Calculated properties

HSE predicts that Ir on Hf's site in monoclinic HfO2 (P21/c) (net spin 3 μB at charge +2 and 2 μB at charge +1, in a metastable form at charge +1) (remark: the spin is unsure; such values missed their lab check) has a reorganisation energy λ for q = +2, starting at the q = +1 equilibrium geometry of 0.77 eV, a Huang–Rhys factor on the q = +2 potential energy surface, starting from the q = +1 structure of 19, a 1D effective phonon energy ħΩ, charge +2, +2/+1 CCD of 30 meV, a reorganisation energy λ for q = +1, starting at the q = +2 equilibrium geometry of 0.85 eV, a Huang–Rhys factor on the q = +1 potential energy surface, starting from the q = +2 structure of 22 and a 1D effective phonon energy ħΩ, charge +1, +2/+1 CCD of 30 meV.